{"compound": "clean amorphous InGaZnO4 surface", "system": "O atom (bonded to H and C; donating an H bond to O) of intact adsorbed acetic acid, θ = 0.86 nm⁻²", "method": "r²SCAN+rVV10", "remark": "one small patch, and a learned potential made the glass; at best metastable, as a reacted form is lower", "O-H bond distance [Å]": 1.09, "O-C bond distance [Å]": 1.28, "length of the hydrogen bond donated to oxygen, measured between H and the acceptor [Å]": 1.38, "vertical offset Δz from the highest non-H atom of the pre-adsorption surface [Å]": 1.2}
{"compound": "α-cristobalite SiO2(101) with 4.9 single silanols per nm²", "system": "O atom (in Cl3HOW; bonded to H and W) of the adsorbed product of the step O-WCl4* + H2O → O-WCl3(OH)* + HCl (earlier: WCl5 binds at O-H and loses Cl as HCl), coverage 0.61 per nm²", "method": "r²SCAN+rVV10", "remark": "the product may have lower forms", "O-H bond distance [Å]": 0.96, "O-W bond distance [Å]": 1.85, "vertical offset Δz from the highest non-H atom of the pre-adsorption surface [Å]": 2.5}
{"compound": "hydroxylated (-111) face of monoclinic-phase HfO2 bearing 2.3 terminal and 2.3 bridging OH groups per square nanometer", "system": "surface O atom (bonded to 2 H and Hf; donating an H bond to Cl; 0.2 Å above the adsorbate-free surface's top heavy atom) beside reacted Si2Cl6 (split into Cl5Si2 (on Hf and O) and Cl (on Hf)), θ = 0.76 nm⁻²", "method": "r²SCAN+rVV10", "remark": "other products may be lower", "O-H bond distance [Å]": 0.97, "O-Hf bond distance [Å]": 2.24, "length of the hydrogen bond donated to chlorine, measured between H and the acceptor [Å]": 2.18}
{"compound": "amorphous Al2O3 with 7.2 OH per nm²", "system": "surface O atom (bonded to H and Al, and to Hf of the adsorbate; 0.5 Å below the adsorbate-free surface's top heavy atom) beside reacted Hf(NEtMe)4 (turned into C12H33HfN4 (with H from the slab, on O)), coverage 0.45 per nm²", "method": "r²SCAN+rVV10", "remark": "one small patch, and a learned potential made the glass; the surface is metastable, as it has a lower form; other products may be lower", "O-H bond distance [Å]": 0.97, "O-Al bond distance [Å]": 1.92, "O(surface)-Hf(adsorbate) bond distance [Å]": 2.18}